| formula | space group | method | result | measured |
|---|---|---|---|---|
| Sr3SnI2 | C2/m | r2SCAN+rVV10 | density 4.37 g/cc; cohesive energy (E_coh) 3.37 eV per atom | - |
| Sc2CuAl | Fm-3m | r²SCAN | density 4.06 g/cc; energy relative to the most stable decomposition products 41 meV per atom; cohesive energy (E_coh) 4.23 eV per atom; D(EF) 0.62 per eV per atom | - |
| NiPt | R-3m, no. 166 | r²SCAN | density 15.74 g/cc; energy relative to the most stable decomposition products 20 meV per atom; cohesive energy (E_coh) 5.28 eV per atom; D(EF) 0.61 per eV per atom | - |
| CuO3ScSeSr2 | P4/nmm, no. 129 | r²SCAN | density 5.24 g/cc; cohesive energy (E_coh) 5.51 eV per atom | - |
| Mn4NiBi2 | I4/mcm | r²SCAN | density 8.58 g/cc; energy relative to the most stable decomposition products 7 meV per atom; cohesive energy (E_coh) 3.26 eV per atom; D(EF) 0.18 per eV per atom | - |
| SbTe2 | P6_3mc, no. 186 | r2SCAN+D4 | density 6.35 g/cc; D(EF) 0.658 per eV per atom | - |
| Sr2YTaO6 | P21/c | r²SCAN | density 6.38 g/cc; energy relative to the most stable decomposition products -45 meV per atom; cohesive energy (E_coh) 6.74 eV per atom | - |
| B8Na2Ta3 | R-3m, no. 166 | r²SCAN | density 7.81 g/cc; energy relative to the most stable decomposition products 64 meV per atom; cohesive energy (E_coh) 6.31 eV per atom; D(EF) 0.20 per eV per atom | - |
| rosiaite-type NiO6Sb2 | P-31m, no. 162 | r2SCAN+U | density 6.42 g/cc; energy relative to the most stable decomposition products 98 meV per atom | - |
| alpha-MnMoO4 | - | r2SCAN+U | density 4.14 g/cc; energy relative to the most stable decomposition products 18 meV per atom | density = 4.05 g/cm³ (α, 297 K, pycnometry) |
| Ti4CuAu3 | Pmmn | r²SCAN | density 10.84 g/cc; energy relative to the most stable decomposition products 14 meV per atom; cohesive energy (E_coh) 4.50 eV per atom; D(EF) 0.66 per eV per atom | - |
| PbY2F8 | C2/m | r2SCAN+rVV10 | density 6.13 g/cc; energy relative to the most stable decomposition products 29 meV per atom; cohesive energy (E_coh) 5.71 eV per atom | - |
| Ba16O23Pt8Se | Amm2, no. 38 | r²SCAN | density 7.94 g/cc; energy relative to the most stable decomposition products 41 meV per atom; cohesive energy (E_coh) 5.17 eV per atom | - |
| Ca2MnO5Zn | Ima2, no. 46 | SCAN | density 4.44 g/cc | - |
| AlNa7O12Si3Zn | P1, no. 1 | r²SCAN | density 2.91 g/cc; energy relative to the most stable decomposition products 49 meV per atom; cohesive energy (E_coh) 5.01 eV per atom | - |
| AsLaLi6Sb2 | R3m, no. 160 | r2SCAN+rVV10 | density 4.25 g/cc; energy relative to the most stable decomposition products 12 meV per atom; cohesive energy (E_coh) 3.20 eV per atom | - |
| InN7Y7 | P4/mmm, no. 123 | GGA-PBEsol | density 6.15 g/cc; energy relative to the most stable decomposition products 63 meV per atom; D(EF) 0.12 per eV per atom | - |
| Ga23Ru8Zn | C2/m, no. 12 | r²SCAN | density 7.34 g/cc; energy relative to the most stable decomposition products 19 meV per atom; cohesive energy (E_coh) 4.03 eV per atom; D(EF) 0.24 per eV per atom | - |
| Ir3Os5Ta24 | Im-3, no. 204 | GGA-PBEsol | density 18.24 g/cc; energy relative to the most stable decomposition products 0 meV per atom; D(EF) 0.57 per eV per atom | - |
| La2TiTe4Se | Pnma | r2SCAN+rVV10 | density 6.73 g/cc; energy relative to the most stable decomposition products 20 meV per atom; cohesive energy (E_coh) 4.84 eV per atom | - |
| Cs2F4Sn | I4/mmm, no. 139 | r²SCAN | density 4.59 g/cc; energy relative to the most stable decomposition products 101 meV per atom; cohesive energy (E_coh) 3.82 eV per atom | - |
| MoSi2O7 | Pnnm | r2SCAN+U | density 2.80 g/cc | - |
| CoMn5V4 | P4/m, no. 83 | r²SCAN | density 6.92 g/cc; energy relative to the most stable decomposition products 11 meV per atom; cohesive energy (E_coh) 4.17 eV per atom; D(EF) 0.52 per eV per atom | - |
| As6Cs2Te | P-1, no. 2 | r2SCAN+rVV10 | density 4.24 g/cc; energy relative to the most stable decomposition products 74 meV per atom; cohesive energy (E_coh) 2.87 eV per atom | - |
| InO2Sc3Sr | P4/nmm, no. 129 | r²SCAN | density 4.57 g/cc; energy relative to the most stable decomposition products 99 meV per atom; cohesive energy (E_coh) 5.10 eV per atom; D(EF) 0.53 per eV per atom | - |
| La2OTe2 | Ibam | GGA-PBEsol | density 6.70 g/cc; energy relative to the most stable decomposition products 52 meV per atom | - |
| SrLaGaO4 | I4mm | r²SCAN | density 6.42 g/cc; cohesive energy (E_coh) 5.84 eV per atom | SrLaGaO4 (K2NiF4 type, I4/mmm): density = 6.388 g/cm³ |
| Cd2OF2 | Ibca | r2SCAN+rVV10 | density 6.28 g/cc; energy relative to the most stable decomposition products 50 meV per atom; cohesive energy (E_coh) 3.45 eV per atom | - |
| GaSiSe | R-3m | r2SCAN+rVV10 | density 4.22 g/cc; cohesive energy (E_coh) 3.96 eV per atom | - |
| CoI2LuSbSc | R3m, no. 160 | r2SCAN+rVV10 | density 6.46 g/cc; energy relative to the most stable decomposition products 90 meV per atom; cohesive energy (E_coh) 4.25 eV per atom | - |
| Mn4N5V | I4/mmm, no. 139 | r²SCAN | density 6.17 g/cc; energy relative to the most stable decomposition products 36 meV per atom; cohesive energy (E_coh) 4.86 eV per atom; D(EF) 0.33 per eV per atom | - |
| LaSc7In8F48 | R-3 | r2SCAN0 | density 3.71 g/cc; energy relative to the most stable decomposition products 19 meV per atom | - |